DFT results

With ωB97X-D3(BJ), we obtain for gaseous SiMe3(CH2tBu)⁺ (doublet, cation of: trimethyl(neopentyl)silane) a Hirshfeld partial charge on silicon of 0.49 e, a stockholder (Hirshfeld) charge on each methyl ligand of 0.03 e, a Hirshfeld charge on the neopentyl ligand of 0.44 e, a Si Hirshfeld spin population of 0.18, a Hirshfeld fragment spin population per methyl ligand of 0.05 and a Hirshfeld spin population on the neopentyl ligand of 0.70.
Calculations on gaseous SiH3(hfac)⁺ (doublet, in loosely held pieces, cation of: (hexafluoroacetylacetonato)silane) with ωB97X-D3(BJ) yield a Hirshfeld partial charge on silicon of 0.60 e and a Si Hirshfeld spin population of 0.07.
With ωB97X-D3(BJ), we obtain for gaseous SiH2(NEtMe) (name: (ethylmethylamido)dihydridosilicon) a Hirshfeld partial charge on silicon of 0.19 e, a Hirshfeld charge q per single-atom H ligand on the central Si of -0.08 e, a sum of Hirshfeld atomic charges over the ethylmethylamido ligand of -0.03 e, a Si Hirshfeld spin population of 0.69, a Hirshfeld spin population of each monatomic H ligand on the central Si of 0.06 and a sum of Hirshfeld atomic spin populations over the ethylmethylamido ligand of 0.19.
With ωB97X-D3(BJ), we obtain for gaseous SiH3Cl⁺ (doublet, cation of: chlorosilane) a Hirshfeld partial charge on silicon of 0.59 e, a Hirshfeld q_min(H) of 0.02 e, a most positive Hirshfeld charge on a single H atom of 0.11 e, a Hirshfeld partial charge on chlorine of 0.26 e, a Si Hirshfeld spin population of 0.17 and a minimum Hirshfeld atomic spin population ρ_s(H) of 0.02.
Calculations on gaseous SiMe(OH)3 (name: trihydroxy(methyl)silane) with ωB97X-D3(BJ) yield a Hirshfeld partial charge on silicon of 0.52 e, a methyl ligand charge (Hirshfeld) of -0.08 e, a min. Hirshfeld charge, single OH ligand of -0.15 e and a max q_Hirshfeld(OH ligand) of -0.14 e.
Calculations on gaseous Si(NH3)⁺ (doublet, cation of: amminesilicon) with ωB97X-D3(BJ) yield a Hirshfeld partial charge on silicon of 0.51 e, a stockholder (Hirshfeld) charge on the ammine group of 0.49 e, a Si Hirshfeld spin population of 0.93 and a Hirshfeld spin population on coordinated ammonia of 0.07.
Calculations on gaseous SiH3I (name: iodosilane) with ωB97X-D3(BJ) yield a Hirshfeld partial charge on silicon of 0.27 e, a Hirshfeld charge on each H atom of -0.06 e and a Hirshfeld partial charge on iodine of -0.09 e.
With ωB97X-D3(BJ), we obtain for gaseous SiH2F(NsBu2) (name: (di-sec-butylamino)fluorosilane) a Hirshfeld partial charge on silicon of 0.41 e, a Hirshfeld charge q per single-atom H ligand on the central Si of -0.08 e, a Hirshfeld partial charge on fluorine of -0.22 e and a Hirshfeld charge on the di-sec-butylamido ligand of -0.03 e.
Calculations on gaseous SiH2(vinyl)⁺ (singlet, cation of: dihydrido(vinyl)silicon) with ωB97X-D3(BJ) yield a Hirshfeld partial charge on silicon of 0.75 e, a Hirshfeld charge q per single-atom H ligand on the central Si of 0.01 e and a total Hirshfeld charge on the vinyl (C2H3) moiety of 0.23 e.
Calculations on gaseous SiF3(OCH2CF3) (name: trifluoro(2,2,2-trifluoroethoxy)silane) with ωB97X-D3(BJ) yield a Hirshfeld partial charge on silicon of 0.65 e, a Hirshfeld charge q per single-atom F ligand on the central Si of -0.18 e and a Hirshfeld charge on the 2,2,2-trifluoroethoxo ligand of -0.11 e.
With ωB97X-D3(BJ), we obtain for gaseous SiEt(NMe2) (name: (dimethylamido)(ethyl)silicon) a Hirshfeld partial charge on silicon of 0.16 e, an ethyl ligand charge (Hirshfeld) of -0.11 e and a Hirshfeld charge on the NMe2 ligand of -0.04 e.
With ωB97X-D3(BJ), we obtain for gaseous Si(NMe2)3(OH) (name: tris(dimethylamino)(hydroxy)silane) a Hirshfeld partial charge on silicon of 0.48 e, a Hirshfeld charge on each NMe2 ligand of -0.12 e and a Hirshfeld charge on the OH ligand of -0.15 e.
Calculations on gaseous SiMe2(NHMe)⁺ (singlet, cation of: dimethyl(methylamido)silicon) with ωB97X-D3(BJ) yield a Hirshfeld partial charge on silicon of 0.67 e, a stockholder (Hirshfeld) charge on each methyl ligand of 0.09 e and a Hirshfeld charge on the methylamido ligand of 0.15 e.
With ωB97X-D3(BJ), we obtain for gaseous SiH(NEt2)2 (name: bis(diethylamido)hydridosilicon) a Hirshfeld partial charge on silicon of 0.25 e, a Hirshfeld (stockholder) charge of the terminal H directly attached to the central Si of -0.09 e, a least positive Hirshfeld charge on one diethylamido ligand of -0.10 e, a most positive Hirshfeld charge on one diethylamido ligand of -0.06 e, a Si Hirshfeld spin population of 0.66 and a Hirshfeld spin population ρ_spin of the single-atom H substituent on the central Si of 0.08.
With ωB97X-D3(BJ), we obtain for gaseous Si(CH2tBu)(OMe)3⁺ (doublet, cation of: trimethoxy(neopentyl)silane) a Hirshfeld partial charge on silicon of 0.61 e, a Hirshfeld charge on the neopentyl ligand of 0.42 e, a net Hirshfeld charge per methoxo group of -0.01 e, a Si Hirshfeld spin population of 0.14, a Hirshfeld spin population on the neopentyl ligand of 0.67 and a Hirshfeld spin on each OCH3 ligand of 0.08.
With ωB97X-D3(BJ), we obtain for gaseous SiMe3(nBu)⁺ (doublet, cation of: butyltrimethylsilane) a Hirshfeld partial charge on silicon of 0.50 e, a stockholder (Hirshfeld) charge on each methyl ligand of 0.03 e, a Hirshfeld charge on the butyl ligand of 0.42 e, a Si Hirshfeld spin population of 0.18, a Hirshfeld fragment spin population per methyl ligand of 0.04 and a Hirshfeld spin population on the butyl ligand of 0.71.